Calculated properties

one hydrogen atom introduced into the amorphous Ni<sub>50</sub>Zr<sub>50</sub> structure (mean over cells, at the highest saddle of the easiest endless path) was studied in DFT-r2SCAN (remark: a learned potential made the glass), where its distance from H to the nearest host atom equals 1.72 Å and its coordination number of H equals 3.3.
The vacancy-In pair (V<sub>N</sub>–In<sub>Ga</sub>) in alpha-gallium mononitride (charge +1, atom: Ga with 3 N at 1.92 to 1.93 Å, 2.0 Å from the defect) was studied in PBEsol ΔSCF on r2SCAN geometries (remark: such values missed their lab check, which had only other elements), where its Ga 2p binding energy shift with respect to the pristine bulk equals 0.72 eV.
Within RPBE-D3//r2SCAN+rVV10, aniline adsorbed on chlorinated rutile TiO2(110), with 2.6 terminal Cl and 2.6 bridging Cl per nm² (adsorbed as the whole molecule, 0.87 per square nanometre) (remark: not checked against measurements; depends on the slab's thickness) is found to have a binding energy to the surface (negative if bound) of -1.50 eV.
the reaction CH2CC* → CH2* + C2* on Si-terminated C49-TiSi2(021) (axes a < c < b) was studied in r2SCAN+rVV10//rev-vdW-DF2 (remark: not checked against measurements), where its reaction energy E<sub>rxn</sub>, non-interacting separate adsorbates equals 0.26 eV.
gaseous Te(SH)2 (name: bis(sulfanyl)tellurium) was studied in binary-encounter-Bethe (BEB) theory on Hartree-Fock orbitals with an ωB97M-V threshold (remark: not checked against measurements), where its total electron ionization cross section at 70 eV equals 12.9 Å², its total electron ionization cross section at 100 eV equals 11.9 Å², its total electron ionization cross section at 200 eV equals 8.72 Å², its total electron ionization cross section at 500 eV equals 4.80 Å² and its total electron ionization cross section at 1000 eV equals 2.83 Å².
the reaction Ru(dmbd)* → Ru(CH3C(CH)C(CH2)CH3)* + H* on Ru(10-11) (dmbd: 2,3-dimethylbutadiene) was studied in r2SCAN+rVV10//rev-vdW-DF2 (remark: the same calculation in rev-vdW-DF2 missed its lab check), where its activation barrier relative to the adsorbed reactant equals 0.46 eV.
Within ωB97M-V/SMD//B3LYP-D4, the first intermediate in the aqueous cleavage of the B-O bond of B(OH)2-OPO(OH)2 (a cluster model of borophosphosilicate glass) by acid hydrolysis with H3O⁺ (3 further explicit waters, etchant at 1 mol/L, associative path; at this point: adduct) is found to have a B-O Wiberg bond order (bond to the leaving group) of 0.72, an IAO charge on the central B atom of 0.93 e and an IAO charge q(O) of the leaving atom of -0.85 e.
Within DFT-r2SCAN, the vacancy-Ca pair (V<sub>Zn</sub>–Ca<sub>Zn</sub>) in wurtzite zinc monoxide (in the energetically most favorable arrangement on its migration route) (remark: a rival form or path lies close; not checked against measurements) is found to have a trace of the relaxation volume tensor for q = -2, E<sub>F</sub> at the VBM of 5.6 Å³ and a relaxation volume (charge state -2, electron reservoir at the CBM) of 2.3 Å³.
The band of the symmetric C-H stretch of CH3 bonded to N (5 modes per cell) at the reacting site after the step N-H* + Hf(NMe2)4 → N-Hf(NMe2)3* + HNMe2 on AlN(10-10), with one NH2 on each top Al and one H on each top N (0.9 nm² cell) was studied in DFT-PBEsol (remark: the product may have lower forms), where its mean bond length ⟨r⟩ of the stretching bonds equals 1.116 Å.
Within r2SCAN+rVV10, the reaction O-H* + O-AlMe(OiPr)* → (O)2Al(OiPr)* + CH4 (later ligand exchange; following O-H* + AlMe2(OiPr) → O-AlMe(OiPr)* + CH4; the grafted Al is bonded to two O of the surface) on amorphous InGaZnO<sub>4</sub> with 6.9 OH/nm² (1.16 nm² surface cell) (remark: one patch of a glass that a learned potential made) is found to have an Al–O distance for the bond formed in the reaction, in the product of 1.78 Å.
electron-impact ion-pair formation from gas-phase TiCl<sub>3</sub>(OCH<sub>2</sub>CF<sub>3</sub>) yielding TiCl<sub>3</sub>⁻ and rearranged OCH<sub>2</sub>CF<sub>3</sub>⁺ was studied in PBE0-D3(BJ)//ωB97X-D3(BJ) (remark: not checked against measurements), where its minimum energy thermochemically required for the reaction at 0 K equals 9.76 eV.
Within rev-vdW-DF2, a parallel bilayer of InSe in AbbA AbbA stacking (sites lettered from the bottom, anions in capitals) (remark: not checked against measurements; sensitive to the choice of valence shells) is found to have an energy referenced to the AbbA BccB configuration of 89.45 meV per unit cell and a vertical distance between the nearest atomic planes of adjacent layers of 3.776 Å.
a free-standing (110) film of 8 cation layers cut from polar orthorhombic (Pca21) HfO2 (polar axis c, at +1.5% biaxial strain, bare) was studied in r2SCAN+rVV10 (remark: not checked against measurements), where its bulk in-plane stress parallel to the 5.11 Å cell axis at the film's strain (negative if compressive) equals 6.77 GPa, its σ<sub>yy</sub> of the identically strained bulk (in-plane y ⊥ 5.11 Å lattice vector, tensile > 0) equals 6.60 GPa, its bulk shear stress magnitude τ at the same strain (in-plane, along the 5.11 Å cell edge) equals 0.03 GPa, its surface stress f<sub>xx</sub> (x along the 5.11 Å cell edge, tensile > 0) equals -2.63 N/m, its surface stress τ transverse to the 5.11 Å unit-cell edge (τ > 0 tensile) equals 0.77 N/m and its magnitude of the surface stress f<sub>xy</sub> (x along the 5.11 Å cell edge) equals 0.01 N/m.
Within rev-vdW-DF2, CO adsorbed on bare Pd(111) (coverage 0.95 per nm², intact) (remark: the same calculation in r2SCAN+rVV10 missed its lab check) is found to have a binding energy to the surface (negative if bound) of -2.12 eV.
the loss of H⁺ and H<sub>2</sub>O from the neutral complex [Hf(C<sub>2</sub>H<sub>5</sub>NO<sub>2</sub>)(OH)<sub>4</sub>(H<sub>2</sub>O)] to form [Hf(C<sub>2</sub>H<sub>4</sub>NO<sub>2</sub>)(OH)<sub>4</sub>]⁻ in water (ligand, in any protonation state: glycinate) was studied in PBE0-D3(BJ)/SMD//B3LYP-D4 with no outer waters and a literature proton hydration energy (remark: the same calculation in ωB97M-V/SMD missed its lab check; the method's mean absolute error on like measurements is 4.1 log units), where its dissociation constant (pKa, 25 °C) equals 5.9.
ZrPt in Cmcm (r2SCAN structure, axes a < c < b) was studied in HSE06 + Boltzmann transport with a constant mean free path (remark: not checked against measurements; the lattice has imaginary phonons at 295 K in one or more functionals), where its [ρ(B) − ρ(0)]/ρ(0) (orbital, B ⊥ J, mean of three axes, Bλ = 100 T nm) equals 1.6 %, its [ρ(B) − ρ(0)]/ρ(0) (orbital, B ⊥ J, mean of three axes, Bλ = 1000 T nm) equals 34 %, its longitudinal orbital MR (three-axis average, field × mean free path = 100 T nm) equals 0.75 % and its longitudinal orbital MR (three-axis average, field × mean free path = 1000 T nm) equals 13 %.
Mo(CO)6 adsorbed on a full inhibitor layer of ethanethiol (bound by EtSH → C2H5S* + ½ H2; 6.1 per nm²) on clean tungsten (110) surface (1.48 nm² supercell) was studied in rev-vdW-DF2//r2SCAN+rVV10 (remark: not checked against measurements), where its molecular adsorption energy, E(surface + molecule) − E(surface) − E(molecule) equals -0.26 eV.
Within r2SCAN+rVV10, wurtzite-structure ZnO with 8.33% of its cation sites occupied by Sr (no applied stress, one SQS realization with cell contents Zn<sub>44</sub>Sr<sub>4</sub>O<sub>48</sub>) is found to have a Zn effective coordination number of 4.0, a mean bond distance of Zn to its bonded neighbours of 1.973 Å, a Sr effective coordination number of 4.1, a mean bond distance of Sr to its bonded neighbours of 2.341 Å, an O effective coordination number of 3.8 and a mean bond distance of O to its bonded neighbours of 1.979 Å.
the gas-phase DEA reaction MoF<sub>5</sub>(NH<sub>2</sub>) + e⁻ → MoF<sub>4</sub>(NH<sub>2</sub>) + F⁻ was studied in CCSD(T)//ωB97X-D3(BJ) (remark: not checked against measurements; some of this molecule's thresholds have a large triples correction), where its minimum energy thermochemically required for the reaction at 0 K equals -0.12 eV.
Within LAK + Landauer transport, the [1-100]-tilt symmetric grain boundary on (22-45) in hcp-Zr (remark: the same calculation in r2SCAN missed its lab check; may depend on the cell's size) is found to have a RA product of 3.74 fΩ m², a mean reflection coefficient for electrons of 65.4 % and a ballistic Landauer conductance per unit area of 0.1748 ×10¹⁵ S/m².
Within r2SCAN-D4//ωB97X-D3(BJ), the gas-phase dissociative electron attachment e⁻ + SiMe3I → SiMe2I + CH3⁻ (remark: not checked against measurements) is found to have a minimum energy thermochemically required for the reaction at 0 K of 3.68 eV.
Within B2GP-PLYP-D3(BJ)//ωB97X-D3(BJ), the reaction CuHCl(g) + e⁻ → CuH⁻(g) + Cl(g) (remark: not checked against measurements) is found to have a minimum energy thermochemically required for the reaction at 0 K of 1.52 eV.
a two-Si-backed N dangling-bond trap near the Si<sub>3</sub>N<sub>4</sub>-on-Si(001) interface (1.6 Å into the amorphous Si3N4 from interface 1, total charge +1, reaction: among the atoms of N-H + H on an anion, a step that breaks Si-Si, N-H and N-H and forms Si-N, Si-H and N-H) was studied in DFT-r2SCAN (remark: one path at one site in one model; a more direct path may be much lower; more than one step, with one saddle converged; only H's modes are counted; not checked against measurements), where its zero-point vibrational energy (ZPVE) correction to the forward barrier height, with H equals -0.246 eV, its zero-point energy of the transition state minus that of the reactant state, with deuterium equals -0.174 eV, its ΔZPE of the reverse barrier with hydrogen equals -0.162 eV, its change in reverse barrier height due to zero-point energy, D case equals -0.114 eV, its reaction ZPE change, products minus reactants, with ¹H equals -0.084 eV and its reaction-energy shift from zero-point motion for ²H equals -0.060 eV.
a pair of neutral Se and Pt atoms in vacuum (lowest-energy state found, zero impact parameter, as a function of c.m. collision energy) was studied in scalar-relativistic LDA (remark: not checked against measurements; lacks spin-orbit coupling, which matters here), where its minimum interatomic separation R<sub>min</sub> in a collision at 1 eV equals 1.686 Å, its minimum interatomic separation R<sub>min</sub> in a collision at 3 eV equals 1.643 Å, its minimum interatomic separation R<sub>min</sub> in a collision at 10 eV equals 1.536 Å, its minimum interatomic separation R<sub>min</sub> in a collision at 30 eV equals 1.374 Å and its minimum interatomic separation R<sub>min</sub> in a collision at 100 eV equals 1.147 Å.
Within optB88-vdW//rev-vdW-DF2, the fragmentation of surface-bound CH<sub>3</sub>NH<sub>2</sub> into CH<sub>3</sub> and NH<sub>2</sub> adsorbates on NiSi(010) (Ni and Si in the terminating layer, unit cell edges b < a < c) (remark: not checked against measurements) is found to have a reaction energy E<sub>rxn</sub>, non-interacting separate adsorbates of -0.85 eV.
the gas-phase reaction SiH3(NSi2H6) → SiH(NSi2H6) + H2 (NSi2H6: disilylamido) was studied in transition-state theory on r2SCAN-D4//PBE0-D3(BJ) (remark: not checked against measurements), where its log10 of the first-order rate coefficient at the high-pressure limit, in s⁻¹, at 200 °C equals -12.9, its log10 of the first-order rate coefficient at the high-pressure limit, in s⁻¹, at 300 °C equals -8.1 and its log10 of the first-order rate coefficient at the high-pressure limit, in s⁻¹, at 400 °C equals -4.8.
Within r2SCAN+rVV10, a bilayer of α-In2Se3-type Ga2Se3 (fourfold side down) with its upper layer shifted 5/12 of the cell's long diagonal from AbBcA AbBcA stacking (sites lettered from the bottom, anions in capitals, AbBcA BcCaB is at 1/3) (remark: not checked against measurements) is found to have an energy relative to AbBcA BcCaB stacking of 9.4 meV per unit cell, a vertical distance between the nearest atomic planes of adjacent layers of 3.299 Å and a potential step (top vacuum minus bottom vacuum) of -2482.0 mV.
Na on B's site in free-standing monolayer h-BN was studied in DFT-HSE06 (remark: may be a broken-symmetry spin state; such sites, shapes and spins missed their lab check), where its total spin magnetization for charge state +1 equals 1 μ_B.
atomic O adsorbed on TiN(111), with a full layer of O in the places of the next N, and H on one O in three (coverage 1.08 per nm²) was studied in r2SCAN+rVV10 (remark: an idealized termination; a bond of the surface opens), where its distortion energy of the surface on adsorption equals 2.95 eV, its ΔE<sub>int</sub> of the deformed adsorbate and slab equals -9.23 eV, its nonlocal dispersion component of E<sub>ads</sub> equals 0.05 eV, its adsorption-induced change in zero-point energy equals 0.08 eV and its highest harmonic vibrational frequency of the adsorbate equals 672 cm-1.
Within HSE06-D3//r2SCAN+rVV10, SiMe3(NEt2) adsorbed on amorphous SiO2 with 4.1 F per nm² (coverage 0.69 per nm², intact) (remark: not checked against measurements; one small patch, and a learned potential made the glass; the surface is metastable, as it has a lower form) is found to have a binding energy to the surface (negative if bound) of -0.76 eV.
perovskite SrTiO3 with 6 Ca for Sr in 8 formula units (one quasi-random cell, stress-free, space group P42mc, pseudocubic axes a ≤ b ≤ c, single domain at 0 K and fixed strain) was studied in r2SCAN+rVV10 with PBEsol's Born charges and ε∞ (remark: this method missed its lab check; the perovskite cell's tilts and polarity may come from its cation order; the cell is polar, so this may be a frozen ferroelectric's response; omits the quantum motion that keeps real SrTiO3 non-polar), where its average total (electronic + ionic) dielectric constant equals 125, its static ε<sub>r</sub> (E ∥ a) equals 164, its static dielectric constant along b equals 164 and its static dielectric constant along c equals 47.0.
Ti on W's site beside an adatom of H in free-standing monolayer 2H-WS2 was studied in dielectric-dependent range-separated hybrid r2SCAN (remark: the same atoms are lower as another defect; such values missed their lab check), where its (0/-1) defect level above the top of the valence band equals 1.18 eV, its (0/-1) defect level below the bottom of the conduction band equals 1.75 eV and its ε(0/-1) − E<sub>vac</sub> equals -5.25 eV.